Computed values

monoclinic InGaZnO4 (P2/m, #10), In vacancy (V_{In}), Ga and Zn ordered in rows, charge 0, spin 1/2, on the In site with 6 O at a mean 2.19 Å, about C1 symmetry, nucleus: O with 2 Ga at 1.87 to 1.91 Å and 1 Zn at 2.00 Å, 2.76 Å from the atom with the most spin by HSE06 (remark: the state is in doubt) => principal component of A(¹⁷O) with the smallest absolute value -0.89 MHz, ¹⁷O principal hyperfine coupling constant (middle by magnitude) -1.06 MHz, oxygen-17 hyperfine interaction tensor eigenvalue farthest from zero -10.0 MHz, core correction A1c to the ¹⁷O Fermi-contact hyperfine coupling 2.27 MHz
AlN(10-10), with one F on each top Al and one H on each top N, surface Al atom (bonded to 4 N; 2.4 Å below the surface's top heavy atom; one of 6 alike) by PBEsol ΔSCF on r2SCAN+rVV10 geometries (remark: its lab check passed, but had no case like this; its calibration, in a metal, may not carry over) => binding energy Eb of the aluminum 2p3/2 level with respect to the vacuum level on a scale anchored to one measured peak 80.02 eV
aqueous cleavage of the Si-Si bond of SiF-Si under the dimer of a nine-atom cage cut from Si(100) and capped with H (a cluster model of silicon) by HF, 1 M etchant, 3 more waters treated explicitly, associative channel by ωB97M-V/SMD//B3LYP-D4 (remark: this method missed its lab check) => gas-phase electronic energy term in the Gibbs free energy barrier ΔG‡ at 25 °C 76.1 kJ/mol, solvation part of ΔG_act (continuum model, T = 25 °C) -43.4 kJ/mol, ΔZPE‡ at 25 °C 0.8 kJ/mol, thermal enthalpy contribution to ΔG‡ at 25 °C 3.4 kJ/mol, −TΔS‡ at 25 °C 45.0 kJ/mol
AlCl3 adsorbed on GaN(0001), with three F for every four top Ga atoms, coverage 0.95 per nm², intact by rev-vdW-DF2//r2SCAN+rVV10 (remark: not checked against measurements; partly dissociated, with a bond stretched by over 18%; the slab has an unscreened polarization field; at best metastable, as a reacted form is lower in r2SCAN+rVV10; a bond of the surface opens) => binding energy relative to ½ Al2Cl6 (negative = more stable than ½ Al2Cl6) -2.48 eV
electron-impact fragmentation of GaClI gas into the cation GaCl⁺ and the atomic anion I⁻ by PBE0-D3(BJ)//ωB97X-D3(BJ) (remark: not checked against measurements) => 0 K thermochemical threshold energy 7.88 eV
a-InGaO (In:Ga = 2:1), O atom (bonded to 2 In and 1 Ga; 3.17 Å from the defect) at an O vacancy holding one H (charge +1; as H on metal; the missing O was bonded to 2 In and 1 Ga; nearest metals Ga at 1.9 Å, In at 2.0 Å, In at 2.1 Å, Ga at 3.4 Å and In at 3.6 Å) by r2SCAN (remark: not checked against measurements; a learned potential made the glass; without the cell's charged background, about 0.2 eV higher per unit of positive charge; with the core hole its sign may differ) => ΔEB(O 1s, initial state) with respect to the pristine-film O average 0.45 eV, initial-state O 1s core-level binding energy shift relative to the same atom in the defect-free structure 0.13 eV
Zr(NEtMe)4 adsorbed on bare α-quartz SiO2(0001), closed by siloxane bridges, coverage 0.70 per nm², intact by r2SCAN+rVV10 (remark: not checked against measurements) => adsorption energy E_ads (negative = exothermic) -0.76 eV
CH3CO(a) → CH3C(a) + O(a) on the Pt(111) facet by optB88-vdW//rev-vdW-DF2 (remark: the same calculation in rev-vdW-DF2 missed its lab check) => activation energy from the adsorbed reactant 2.11 eV
H-capped silicon (100)-(2×1) surface, one H on each atom of the dimers, ethanol adsorbed, surface cell area 1.18 nm², p = 10 Pa by transition-state theory on r2SCAN+rVV10 (remark: not checked against measurements) => log10 of the equilibrium fractional coverage of the molecular (non-dissociated) precursor state at 250 °C, ignoring its reactions -8.8
one Xe atom on free-standing monolayer h-BN with a triangular nine-atom hole (six B and three N) whose 9 rim atoms each carry one H, physisorbed by HSE06-D3(BJ) on r2SCAN+rVV10 geometries => computed Γ–Γ electronic gap with 96 membrane atoms per supercell 5.29 eV
gaseous MgH(vinyl), name: hydrido(vinyl)magnesium by ωB97M-V//ωB97X-D3(BJ) => C(2p) character of the hole left by vertical ionisation 50 %, H(1s) character of the hole left by vertical ionisation 39 %, C(2s) character of the hole left by vertical ionisation 6 %, residual weight of the vertically ionized orbital after projecting out the occupied free-atom shells 5 %, RMS radius of the vertically ionized orbital 2.1 angstrom
gas-phase reaction SiMe3(NC4H8) → SiMe2(NC4H8) + Me, NC4H8: pyrrolidino by CCSD(T)//PBE0-D3(BJ) => bond dissociation enthalpy at 298 K 376.7 kJ/mol